Calculations on V5InB2 (Immm) with GGA-PBEsol yield a compression modulus of 180 GPa. Calculations on Zr2TiPdNi3P4 (Pm) with SevenNet-l3i5 (machine-learned potential) yield a compression modulus of 147 GPa. With r²SCAN, we obtain for Ti3Au3Zn3Al2Ga (P-1) a compression modulus of 134 GPa. With MACE-MPA-0 (machine-learned potential), we obtain for TiSnSi2O8 (Pmmm) a compression modulus of 215 GPa.